AuAl$_{2}$ (gold dialuminide) (space group Fm$\bar{3}$m) / PBEsol + non-self-consistent spin-orbit coupling on rescaled r2SCAN geometries / bulk density of states at the Fermi energy: 0.302 states/(eV atom)